First-principles data

- Cu₈Au₇V (C2/m), two solute atoms far from each other: PBEsol+DMFT largest paramagnetic-state d-shell local moment at long times 2.907 μ_B, largest instantaneous d-shell moment m_inst 3.207 μ_B
- Ga₂AgAu₂Sc (P-3m1): r2SCAN-L electronic DOS in a window of about ±0.4 eV centered on the Fermi energy 0.465 states/eV per atom
- Ca2Pd6Ge3 (P31m), neutral Ge-on-Pd antisite (10-fold site), 33-atom cell: r2SCAN+SOC electronic DOS in a window of about ±0.4 eV centered on the Fermi energy 0.459 states/eV per atom
- Sc₄GeO₈ (C2/m), V(Sc)× center (4-fold site), 26-atom supercell, elemental reference states: r2SCAN (remark: doubtful) formation energy E_f 13.09 eV
- Be2CuGaTe4 (I-42m): HSE06 computed maximum bandgap in the neighbourhood of the Fermi energy 1.658 eV, computed energy of the lowest unoccupied state relative to the highest occupied state 1.658 eV
- LiNbO3-type ZnTiO3 (R3c): HISS computed maximum bandgap in the neighbourhood of the Fermi energy 5.389 eV, computed energy of the lowest unoccupied state relative to the highest occupied state 5.389 eV [lab value: ZnTiO3 (R-3): band gap = 3.06 eV]
- SnCoFeCuGe (Pmma): HSE06 (remark: doubtful) ΔHf 0.02 eV per atom
- (110) rutile VO₂ surface, film thickness 9.6 Å: HSE12s computed band gap 0.00 eV [lab value: bulk VO2 (phase not stated): band gap = 0.67 eV (semiconducting state, below transition)]
- Ti7CN6 (C2/m), neutral N vacancy (site 2 of 3), 42-atom cell, from the pure elements: PBEsol formation energy E_f 2.73 eV
- (110) RhSbO₄ surface (I4₁md), film thickness 11.6 Å: MACE-MPA-0 (machine-learned potential) surface energy per unit area 1.00 J m⁻²
- (110) Ca₃Sr₂Ba surface (P4/mmm), film thickness 6.5 Å: PBEsol (remark: doubtful: the cells may differ in a second way, such as a distortion that only some of them made, so their differences needn't come from the stated change) surface energy per unit area 0.41 J m⁻²
- Al₄CoRhRu₂ (R3m): r2SCAN (remark: doubtful: it includes the strain energy of another functional's geometry) ΔHf -0.82 eV per atom
- KSrNb2O6 (Cmmm), N substituting for O (site 1 of 2), 1 in 18: AM05 (remark: doubtful: it includes the strain energy of another functional's geometry) substitution energy 3.03 eV
- Ni₈BC₃ (P422): r2SCAN electronic DOS in a window of about ±0.4 eV centered on the Fermi energy 0.505 states/eV per atom
- (110) ZnCoRhTa surface (F-43m), film thickness 4.2 Å: HSE06 electronic DOS in a window of about ±0.2 eV centered on the Fermi energy 0.423 states/eV per atom, spin polarization near the Fermi level -35.44 %, largest atomic spin magnetic moment 1.583 μ_B
- Al₃PdRh₂Hf₃ (P31m), Al(Rh)× center, 27-site supercell: HSE12s electronic DOS in a window of about ±0.4 eV centered on the Fermi energy 0.320 states/eV per atom
- ordered Cd₀.₅Zn₀.₅Se₀.₇₅Te₀.₂₅ (C2), Sb(Zn) center, sublattice concentration 1/8: rev-vdW-DF2 computed maximum bandgap in the neighbourhood of the Fermi energy 0.907 eV, computed energy of the lowest unoccupied state relative to the highest occupied state 0.000 eV
- W₅Ta (C2/m): PET-OMat-S (machine-learned potential) mean atomic volume 16.5 Å^3/atom
- (010) Y₂Se₃ surface (C2/c), film thickness 18.0 Å: mBEEF VBM depth below vacuum 5.84 eV
- Ta3IrRu3Al (I4mm): TM (remark: doubtful: the cell and its end members may not have kept one structure) E_mix (ref. Ta₃Ru₄Al and Ta₃Ir₄Al, both P4/mmm) 33.73 meV atom⁻¹
- LuH₂O₂Cl (Pnma), S(Cl) center, sublattice concentration 1/8: r2SCAN M_tot per cell 1 μ_B, largest atomic spin magnetic moment 0.649 μ_B
- Y3ScIr4 (P4/mmm), (110) surface, 6.9 Å film: r2SCAN vacuum work function 3.88 eV
- LaFAt₂ (R3m), two-dimensional structure, 4 layers thick: HSE06+D3 computed lowest direct bandgap 3.105 eV
- Bi₉La₂Ca (P4/mmm), V(Bi)× center (site 1 of 4), 24-site supercell: HSEsol electronic DOS in a window of about ±0.4 eV centered on the Fermi energy 0.511 states/eV per atom